Simulation summary

compound; symmetry; method; ratio of absorption cross-section to particle volume for a small sphere suspended in water at wavelengths of 400 to 700 nm [μm²/μm³]; ratio of absorption cross-section to particle volume for a small sphere suspended in water at wavelengths of 700 to 1350 nm [μm²/μm³]
Ag10 Pd2 Sr1; Fmmm, no. 69; r2SCAN; 33; 3.3
B2 Cu1 Ir5 Mg2; P4/mbm, no. 127; r2SCAN; 18; 5.0